First-principles data

We ran r2SCAN on ZnAuPd6 [#123] and found that its Im ε_inter at ħω = 3 eV is 9.0 and its Im ε_inter at ħω = 5 eV is 5.2.